Calculated properties

| compound | space group | case | theory | remark | ¹⁷O principal hyperfine coupling constant (smallest in magnitude) [MHz] | intermediate-magnitude principal value of the ¹⁷O hyperfine tensor [MHz] | largest-magnitude principal value of the ¹⁷O hyperfine tensor [MHz] | core-polarisation term of the isotropic ¹⁷O HFCC [MHz] |
|---|---|---|---|---|---|---|---|---|
| bixbyite In2O3 | - | N-on-O substitution, charge +3, spin 1, about C1 symmetry, nucleus: O with 1 N at 1.26 Å and 1 In at 2.37 Å, 1.26 Å from the atom with the most spin | HSE | - | 26.9 | -47.1 | -59.9 | 43.5 |
| monoclinic HfO2 | P21/c | vacancy of Hf, charge +1, spin 1/2, about C1 symmetry, nucleus: O with 3 Hf at 2.04 to 2.10 Å, 2.82 Å from the atom with the most spin | HSE | a lower, rearranged state exists; the state is in doubt | -1.83 | -1.99 | -9.08 | 1.67 |
| α-Al2O3 | R-3c | interstitial Fe, charge +3, spin 1/2, about Ci symmetry, nucleus: O with 4 Al at 1.85 to 1.97 Å, 3.27 Å from the atom with the most spin, mean of 2 alike | HSE | - | -0.68 | -0.70 | -1.97 | 0.07 |
| monoclinic ZrO2 | - | Ti-on-Zr substitution, charge +2, spin 1, about C1 symmetry, nucleus: O with 3 Zr at 2.06 to 2.14 Å, 4.99 Å from the atom with the most spin | HSE | a lower, rearranged state exists | 0.38 | 0.53 | -9.53 | 2.75 |
| alpha-quartz SiO2 | No. 154 | N-on-O substitution paired with a F interstitial defect, charge +1, spin 1/2, about C1 symmetry, nucleus: O with 2 Si at 1.58 to 1.64 Å, 2.68 Å from the atom with the most spin | HSE | - | 1.47 | 1.65 | -10.4 | 3.05 |
| ZnO | - | missing Zn atom, charge 0, spin 1, about Cs symmetry, nucleus: O with 3 Zn at 1.89 to 1.90 Å, 3.51 Å from the atom with the most spin | HSE | - | 0.25 | -0.62 | -10.4 | 3.22 |
| InGaZnO4 | No. 10 | F-on-O substitution paired with a F interstitial defect, Ga and Zn ordered in rows, charge +2, spin 1, on the O site with 2 Ga and 2 Zn at a mean 1.99 Å, about C1 symmetry, nucleus: O with 1 Ga at 1.90 Å and 2 Zn at 2.00 Å, 6.61 Å from the atom with the most spin | HSE | the defect's images may have set the spin's place | 2.30 | 2.61 | -107 | 31.4 |
| beta-Ga2O3 | C2/m | N on O's site, charge +2, spin 1/2, on the O site with 3 Ga at a mean 1.91 Å, about C1 symmetry, nucleus: O with 3 Ga at 1.83 to 1.95 Å, 2.65 Å from the atom with the most spin | HSE | - | -1.58 | -1.81 | -13.4 | 2.93 |